Calculated properties

Calculations on a single Pt adatom at a B step (with a triangular microfacet) of Cu(111) with transition-state theory on PBEsol with r2SCAN+rVV10's prefactor (remark: the same calculation in r2SCAN+rVV10 missed its lab check on barriers; the adatom is metastable, as it's lower once it enters or rearranges the surface; the prefactor is assumed, and may be tenfold off; only a scale, as the barrier is under 3 kT) yield a rate constant k(25 °C) per path for descent of the step by the exchange mechanism of 5e+11 s⁻¹, a rate constant k(100 °C) per path for descent of the step by the exchange mechanism of 6e+11 s⁻¹, a rate constant k(250 °C) per path for descent of the step by the exchange mechanism of 7.4e+11 s⁻¹ and a rate constant k(400 °C) per path for descent of the step by the exchange mechanism of 8.3e+11 s⁻¹.